Q: What does harmonic transition-state theory on r2SCAN+rVV10//rev-vdW-DF2 give for the reaction Ru(CH3NC(CH3)NCH2)(Me-amd)(CO)2* → Ru(Me-amd)(CO)2* + CH3NC(CH3)NCH2* on Ru/Si-terminated CsCl-type RuSi(110) (Me-amd: N,N'-dimethylacetamidinate) (remark: the same calculation in rev-vdW-DF2 missed its lab check on barriers)?
A: The log10(k_f/s⁻¹) at 200 °C is 3.1, the log10(k_f/s⁻¹) at 300 °C is 5.0, the log10(k_f/s⁻¹) at 400 °C is 6.3 and the 300 °C reverse rate constant per site at unit coverages, log10(k/s⁻¹) is -2.8.

Task: estimate the harmonic transition-state theory on RPBE//rev-vdW-DF2 result for MoO(NH₂)(OH)* → MoO(NH₂)* + OH* on the Mo/N-terminated β-Mo₂N(001) surface.
Answer: log10(k_f/s⁻¹) at 200 °C 9.5, log10(k_f/s⁻¹) at 300 °C 10.2, log10(k_f/s⁻¹) at 400 °C 10.7 and 300 °C reverse rate constant per site at unit coverages, log10(k/s⁻¹) 10.4

Task: estimate the harmonic transition-state theory on RPBE//rev-vdW-DF2 result for the TiSi(210) surface reaction SiHBr* → SiBr* + H* (Si-terminated slab, cell edges b < c < a).
Answer: log10(k_f/s⁻¹) at 200 °C 9.1, log10(k_f/s⁻¹) at 300 °C 9.9, log10(k_f/s⁻¹) at 400 °C 10.4 and 300 °C reverse rate constant per site at unit coverages, log10(k/s⁻¹) 11.5

Task: estimate the harmonic transition-state theory on RPBE//rev-vdW-DF2 result for the reaction Ru(CH3NC(CH3)NCH2)(Me-amd)(CO)2* → Ru(Me-amd)(CO)2* + CH3NC(CH3)NCH2* on Ru(10-11) (Me-amd: N,N'-dimethylacetamidinate).
Answer: log10(k_f/s⁻¹) at 200 °C 13.0, log10(k_f/s⁻¹) at 300 °C 13.1, log10(k_f/s⁻¹) at 400 °C 13.1 and 300 °C reverse rate constant per site at unit coverages, log10(k/s⁻¹) -3.4

Q: What does harmonic transition-state theory on r2SCAN+rVV10//rev-vdW-DF2 give for MoF₅* dissociation to MoF₄* + F* on B/Mo(110) with 23.2 B atoms/nm² (in-plane cell area 1.12 nm²) (remark: the same calculation in rev-vdW-DF2 missed its lab check on clean surfaces' barriers; a ligand has nearly left the adsorbed molecule; the saddle has no imaginary mode on a rigid slab)?
A: The log10(k_f/s⁻¹) at 200 °C is 11.8, the log10(k_f/s⁻¹) at 300 °C is 12.0 and the log10(k_f/s⁻¹) at 400 °C is 12.2.

Q: What does harmonic transition-state theory on RPBE//rev-vdW-DF2 give for *CH₂ → *CH + *H on Mo₃Si(110) (Si-terminated)?
A: The log10(k_f/s⁻¹) at 200 °C is 8.1, the log10(k_f/s⁻¹) at 300 °C is 8.9, the log10(k_f/s⁻¹) at 400 °C is 9.6 and the 300 °C reverse rate constant per site at unit coverages, log10(k/s⁻¹) is 12.1.

Q: What does harmonic transition-state theory on RPBE//rev-vdW-DF2 give for bond scission in adsorbed NH₂N yielding NH₂* + N* on the Hf/N termination of HfN(100) (remark: the program warned about an electronic state)?
A: The log10(k_f/s⁻¹) at 200 °C is 5.4, the log10(k_f/s⁻¹) at 300 °C is 6.8, the log10(k_f/s⁻¹) at 400 °C is 7.8 and the 300 °C reverse rate constant per site at unit coverages, log10(k/s⁻¹) is -2.9.

Task: estimate the harmonic transition-state theory on RPBE//rev-vdW-DF2 result for *CH₃NH₂ → *CH₂NH₂ + *H on NbSi₂(101̄2) (Si-terminated) (remark: the surface itself rearranges).
Answer: log10(k_f/s⁻¹) at 200 °C -2.9, log10(k_f/s⁻¹) at 300 °C -0.2 and log10(k_f/s⁻¹) at 400 °C 1.6

Q: What does harmonic transition-state theory on optB88-vdW//rev-vdW-DF2 give for Al(CH₃CH(CH₂)CH₃)Cl₂(ad) dissociation to AlCl₂(ad) + CH₃CH(CH₂)CH₃(ad) over RuAl(100) (Al termination) (remark: the same calculation in rev-vdW-DF2 missed its lab check on barriers)?
A: The log10(k_f/s⁻¹) at 200 °C is 1.6, the log10(k_f/s⁻¹) at 300 °C is 3.7, the log10(k_f/s⁻¹) at 400 °C is 5.1, the 300 °C reverse rate constant per site at unit coverages, log10(k/s⁻¹) is 8.6 and the log10 of the reactive sticking coefficient at 300 °C is 0.0.

Q: What does harmonic transition-state theory on rev-vdW-DF2 give for the surface step CHCHCHCHCH* + O* → CHCHCHCHC* + OH* on the (111) face of rhodium (remark: this method missed its lab check on barriers)?
A: The log₁₀(k_1/s⁻¹), forward step, per site with θ = 1 for each adsorbed reactant, T = 200 °C is 0.9, the log₁₀(k_1/s⁻¹), forward step, per site with θ = 1 for each adsorbed reactant, T = 300 °C is 3.1, the log₁₀(k_1/s⁻¹), forward step, per site with θ = 1 for each adsorbed reactant, T = 400 °C is 4.6 and the 300 °C reverse rate constant per site at unit coverages, log10(k/s⁻¹) is 3.1.

Task: estimate the harmonic transition-state theory on optB88-vdW//rev-vdW-DF2 result for W(CH₃)₃(CH)* → W(CH₃)₃* + CH* on W(110) (remark: the same calculation in rev-vdW-DF2 missed its lab check on barriers).
Answer: log10(k_f/s⁻¹) at 200 °C 6.3, log10(k_f/s⁻¹) at 300 °C 7.4, log10(k_f/s⁻¹) at 400 °C 8.1 and 300 °C reverse rate constant per site at unit coverages, log10(k/s⁻¹) 4.6

Q: What does harmonic transition-state theory on rev-vdW-DF2 give for the reaction cyclo[C(CHCH3)CHCHCHCH]* → cyclo[C(CHCH2)CHCHCHCH]* + H* on Si-terminated IrSi(011) (axes b < a < c) (remark: this method missed its lab check on barriers)?
A: The log10(k_f/s⁻¹) at 200 °C is 1.8, the log10(k_f/s⁻¹) at 300 °C is 3.7, the log10(k_f/s⁻¹) at 400 °C is 5.1, the 300 °C reverse rate constant per site at unit coverages, log10(k/s⁻¹) is 5.7 and the log10 of the reactive sticking coefficient at 300 °C is 0.0.

Task: estimate the harmonic transition-state theory on r2SCAN+rVV10//rev-vdW-DF2 result for the reaction SiHCl3* → SiHCl2* + Cl* on Si-terminated CoSi2(111) (remark: the same calculation in rev-vdW-DF2 missed its lab check on barriers).
Answer: log10(k_f/s⁻¹) at 200 °C 1.8, log10(k_f/s⁻¹) at 300 °C 3.7, log10(k_f/s⁻¹) at 400 °C 5.0, 300 °C reverse rate constant per site at unit coverages, log10(k/s⁻¹) -4.2 and log10 of the reactive sticking coefficient at 300 °C -9.1

Q: What does harmonic transition-state theory on r2SCAN+rVV10//rev-vdW-DF2 give for the elementary step CH₃CH₂CH₂* → CH₃CHCH₂* + H* on the Al-terminated (110) surface of γ-TiAl (remark: the same calculation in rev-vdW-DF2 missed its lab check on barriers; the slab's lower magnetic state isn't used)?
A: The log10(k_f/s⁻¹) at 200 °C is 4.1, the log10(k_f/s⁻¹) at 300 °C is 5.6, the log10(k_f/s⁻¹) at 400 °C is 6.6 and the 300 °C reverse rate constant per site at unit coverages, log10(k/s⁻¹) is 3.9.

Q: What does harmonic transition-state theory on optB88-vdW//rev-vdW-DF2 give for the conversion of Al(N(CH₃)₂)F₂(ad) to Al(N(CH₃)₂)F(ad) + F(ad) on the mixed Al/Rh termination of RhAl(110) (remark: the same calculation in rev-vdW-DF2 missed its lab check on barriers)?
A: The log10(k_f/s⁻¹) at 200 °C is 4.9, the log10(k_f/s⁻¹) at 300 °C is 6.4, the log10(k_f/s⁻¹) at 400 °C is 7.4, the 300 °C reverse rate constant per site at unit coverages, log10(k/s⁻¹) is 10.9 and the log10 of the reactive sticking coefficient at 300 °C is 0.0.

Task: estimate the harmonic transition-state theory on optB88-vdW//rev-vdW-DF2 result for the reaction AlH(CH3)* → Al(CH3)* + H* on Al/Ni-terminated NiAl(110) (remark: the same calculation in rev-vdW-DF2 missed its lab check on barriers).
Answer: log10(k_f/s⁻¹) at 200 °C 12.4, log10(k_f/s⁻¹) at 300 °C 12.5, log10(k_f/s⁻¹) at 400 °C 12.7 and 300 °C reverse rate constant per site at unit coverages, log10(k/s⁻¹) 11.6

Q: What does harmonic transition-state theory on r2SCAN+rVV10//rev-vdW-DF2 give for the decomposition of chemisorbed or physisorbed Al(C₂H₅)₃Cl to surface-bound Al(C₂H₅)₃ and Cl on Al/Sc-terminated Al₃Sc(111) (remark: the same calculation in rev-vdW-DF2 missed its lab check on barriers; the barrier may be too low, as DFT didn't follow the whole path)?
A: The log10(k_f/s⁻¹) at 200 °C is 10.6, the log10(k_f/s⁻¹) at 300 °C is 10.9, the log10(k_f/s⁻¹) at 400 °C is 11.1 and the 300 °C reverse rate constant per site at unit coverages, log10(k/s⁻¹) is 6.8.

Task: estimate the harmonic transition-state theory on optB88-vdW//rev-vdW-DF2 result for breakdown of Ti(NH)Cl₄ already adsorbed on N/Ti-terminated TiN(100) into TiCl₄* and NH* (remark: the same calculation in rev-vdW-DF2 missed its lab check on barriers; the barrier may be too low, as DFT didn't follow the whole path).
Answer: log10(k_f/s⁻¹) at 200 °C -8.5, log10(k_f/s⁻¹) at 300 °C -4.8, log10(k_f/s⁻¹) at 400 °C -2.2 and 300 °C reverse rate constant per site at unit coverages, log10(k/s⁻¹) -2.5

Q: What does harmonic transition-state theory on r2SCAN+rVV10//rev-vdW-DF2 give for *CH₃NCH → *CH₂NCH + *H over Ir(111) (remark: the same calculation in rev-vdW-DF2 missed its lab check on barriers)?
A: The log10(k_f/s⁻¹) at 200 °C is 4.9, the log10(k_f/s⁻¹) at 300 °C is 6.2, the log10(k_f/s⁻¹) at 400 °C is 7.1 and the 300 °C reverse rate constant per site at unit coverages, log10(k/s⁻¹) is 6.8.

Task: estimate the harmonic transition-state theory on rev-vdW-DF2 result for the surface step NH₃* + O* → NH₂* + OH* on the Ni/Si-terminated (111) face of NiSi (remark: this method missed its lab check on barriers).
Answer: log₁₀(k_1/s⁻¹), forward step, per site with θ = 1 for each adsorbed reactant, T = 200 °C 6.8, log₁₀(k_1/s⁻¹), forward step, per site with θ = 1 for each adsorbed reactant, T = 300 °C 7.7, log₁₀(k_1/s⁻¹), forward step, per site with θ = 1 for each adsorbed reactant, T = 400 °C 8.4 and 300 °C reverse rate constant per site at unit coverages, log10(k/s⁻¹) 6.1

Q: What does harmonic transition-state theory on rev-vdW-DF2 give for the SiFCH₃* → CH₃* + SiF* reaction on nickel-terminated δ-Ni₂Si(100) (axes b < a < c) (remark: this method missed its lab check on barriers)?
A: The log10(k_f/s⁻¹) at 200 °C is 7.2, the log10(k_f/s⁻¹) at 300 °C is 8.2, the log10(k_f/s⁻¹) at 400 °C is 9.0 and the 300 °C reverse rate constant per site at unit coverages, log10(k/s⁻¹) is 10.2.

Task: estimate the harmonic transition-state theory on rev-vdW-DF2 result for the reaction SiF₃N(CH₃)₂* → N(CH₃)₂* + SiF₃* on Si-terminated PtSi(011) (axes b < a < c) (remark: this method missed its lab check on barriers).
Answer: log10(k_f/s⁻¹) at 200 °C 8.9, log10(k_f/s⁻¹) at 300 °C 9.5, log10(k_f/s⁻¹) at 400 °C 9.9, 300 °C reverse rate constant per site at unit coverages, log10(k/s⁻¹) 0.4 and log10 of the reactive sticking coefficient at 300 °C -2.2

Q: What does harmonic transition-state theory on optB88-vdW//rev-vdW-DF2 give for the reaction SiCl3F* → SiCl3* + F* on Si-terminated C49-TiSi2(021) (axes a < c < b) (remark: the same calculation in rev-vdW-DF2 missed its lab check on barriers; DFT didn't follow the whole path)?
A: The log10(k_f/s⁻¹) at 200 °C is 6.5, the log10(k_f/s⁻¹) at 300 °C is 7.5, the log10(k_f/s⁻¹) at 400 °C is 8.2, the 300 °C reverse rate constant per site at unit coverages, log10(k/s⁻¹) is 3.0 and the log10 of the reactive sticking coefficient at 300 °C is -5.1.

Task: estimate the harmonic transition-state theory on rev-vdW-DF2 result for the reaction Co(CH2CHCH2)(CO)* → Co(CH2CHCH2)* + CO* on Al/Co-terminated CoAl(110) (remark: this method missed its lab check on barriers; the program warned about an electronic state).
Answer: log10(k_f/s⁻¹) at 200 °C 10.1, log10(k_f/s⁻¹) at 300 °C 10.7, log10(k_f/s⁻¹) at 400 °C 11.1 and 300 °C reverse rate constant per site at unit coverages, log10(k/s⁻¹) 6.7